Calculated properties

HCOOH adsorbed on a-Al2O3 (7.2 OH/nm²) (lateral cell area: 1.11 nm²) was studied in r2SCAN+rVV10 (remark: includes a surface proton's move; one patch of a glass that a learned potential made; the slab has a lower form), where its shift in the slab cell's dipole moment caused by adsorption (positive end towards vacuum counted as positive) equals 0.09 e Å, its zero-point correction to the adsorption energy, ΔE_ZPE equals 0.04 eV and its ΔS_ads (harmonic, 250 °C, 1 bar) equals -177 J/(mol K).
the elementary step SiH2* + * → SiH* + H* on Rh(111) was studied in rev-vdW-DF2 (remark: this method missed its lab check; a bond is so stretched that an adsorbate may be little more than its pieces; further bonds break past the saddle), where its E_a from the adsorbed reactant equals 0.00 eV.
Within r2SCAN+rVV10, a freestanding (-111)-oriented monoclinic HfO2 (P21/c) thin film with a thickness of 5 cation layers (1 × 3 O removed and 1 × 2 N added per 44 Å² of each surface) (remark: not checked against measurements; the k-mesh can miss a band edge) is found to have a bulk-referenced electron affinity (average of the two surfaces) of 2.37 eV.
Al(CH2CHCH2)(C2H5)2(ads) on RhAl(110) with Al/Rh termination was studied in detailed balance with unit sticking on rev-vdW-DF2 (remark: this method missed its lab check on binding energies), where its log10 of the desorption rate constant in s⁻¹ at 200 °C equals -4.9, its log10 of the desorption rate constant in s⁻¹ at 300 °C equals -0.6 and its log10 of the desorption rate constant in s⁻¹ at 400 °C equals 2.3.